DFT results

- (110)-oriented Fe<sub>2</sub>CoPd surface (P4/mmm, no. 123), d<sub>slab</sub> = 3.8 Å: EAM (force field) surface formation energy 1.76 J m-2
- Ta2W2TiC5 (I4/mmm), (110) surface, 4.4 Å film: PET-MAD-S 1.6 (machine-learned potential) surface formation energy 1.45 J m-2
- AcN (P63mc), (10-10) surface, 14.7 Å film: DFT (r2SCAN) surface formation energy 0.77 J m-2
- (110)-oriented CoAl<sub>3</sub> surface (P4/mmm, no. 123), d<sub>slab</sub> = 9.7 Å: DFT (PBEsol) surface formation energy 1.81 J m-2
- (110)-oriented Pt<sub>2</sub>Pd<sub>4</sub>GeSi<sub>2</sub> surface (Amm2, no. 38), d<sub>slab</sub> = 5.2 Å: DFT (PBE) surface formation energy 1.32 J m-2
- (101)-oriented Th<sub>2</sub>Cu surface (I4/mcm, no. 140), d<sub>slab</sub> = 11.1 Å: DFT (PBEsol) surface formation energy 1.43 J m-2
- (100)-oriented MgPb surface (Pmma, no. 51), d<sub>slab</sub> = 16.0 Å: DFT (PBE) (remark: doubtful: it includes the strain energy of another functional's geometry) surface formation energy 0.34 J m-2
- (101)-oriented Mo<sub>2</sub>Co surface (I4/mcm, no. 140), d<sub>slab</sub> = 3.7 Å: DFT (PBEsol) surface formation energy 3.20 J m-2
- (110)-oriented Li<sub>3</sub>Mg<sub>2</sub> surface (C2/m, no. 12), d<sub>slab</sub> = 9.1 Å: PET-OMat-S (machine-learned potential) surface formation energy 0.59 J m-2
- (100)-oriented orthorhombic MnCoSi surface (Pnma, no. 62), d<sub>slab</sub> = 5.7 Å: CHGNet 0.3.0 (machine-learned potential) surface formation energy 1.30 J m-2
- (010)-oriented monoclinic HfO<sub>2</sub> surface (P2<sub>1</sub>/c, no. 14), d<sub>slab</sub> = 10.4 Å: SevenNet-0 (machine-learned potential) surface formation energy 2.30 J m-2
- (110)-oriented NaBi surface (P4/mmm, no. 123), d<sub>slab</sub> = 14.4 Å: r²SCAN+D4 (remark: doubtful: it includes the strain energy of another functional's geometry) surface formation energy 0.35 J m-2
- (010)-oriented ordered Ge<sub>0.5</sub>Si<sub>0.5</sub>O<sub>2</sub> surface (Pmn2<sub>1</sub>, no. 31), d<sub>slab</sub> = 8.7 Å: rev-vdW-DF2 (remark: doubtful: it includes the strain energy of another functional's geometry) surface formation energy 1.00 J m-2
- (11-20)-oriented PtHg<sub>2</sub>GaPb<sub>2</sub> surface (R-3m, no. 166), d<sub>slab</sub> = 7.1 Å: DFT (PBE) surface formation energy 0.41 J m-2
- MnP-type NiSi (Pnma), (001) surface, 8.4 Å film: DFT (PBE) surface formation energy 1.83 J m-2
- (001)-oriented beta-Li<sub>2</sub>SO<sub>4</sub> surface (P2<sub>1</sub>/c, no. 14), d<sub>slab</sub> = 8.0 Å: MACE-MPA-0 (machine-learned potential) surface formation energy 0.28 J m-2
- W2MoSi6 (C222), (001) surface, 19.9 Å film: PET-OMat-S (machine-learned potential) surface formation energy 1.63 J m-2
- (010)-oriented YScN<sub>2</sub> surface (C2/m, no. 12), d<sub>slab</sub> = 5.0 Å: MACE-MPA-0 (machine-learned potential) surface formation energy 2.41 J m-2
- chalcopyrite CuAlS2 (I-42d), (110) surface, 3.8 Å film: r²SCAN+D3(BJ) (remark: doubtful: it includes the strain energy of another functional's geometry) surface formation energy 0.66 J m-2
- (11-20)-oriented α-GeTe surface (R3m, no. 160), d<sub>slab</sub> = 10.4 Å: SevenNet-l3i5 (machine-learned potential) surface formation energy 0.37 J m-2
- (11-20)-oriented MnBi surface (P6<sub>3</sub>/mmc, no. 194), d<sub>slab</sub> = 6.2 Å: DFT (PBEsol) (remark: doubtful: it includes the strain energy of another functional's geometry) surface formation energy 1.06 J m-2
- (11-20)-oriented Li<sub>4</sub>Ag<sub>2</sub>PbBi surface (R3m, no. 160), d<sub>slab</sub> = 7.1 Å: r²SCAN+SOC (remark: doubtful: it includes the strain energy of another functional's geometry) surface formation energy 0.59 J m-2
- (11-20)-oriented delta-WN surface, d<sub>slab</sub> = 8.5 Å: DFT (PBE) (remark: doubtful: it includes the strain energy of another functional's geometry) surface formation energy 1.71 J m-2
- (110)-oriented fct FePt surface, d<sub>slab</sub> = 11.4 Å: DFT (PBEsol) surface formation energy 2.56 J m-2